First-principles data

With PBEsol, we obtain for the (010) surface of MnTiVS4 [Cm] (8.1 Å film) (remark: doubtful) a density of states within about 0.2 eV of the Fermi level of 0.741 states/eV per atom, a spin polarisation near the Fermi level of 1.34 % and a largest spin moment on one atom of 3.227 μB.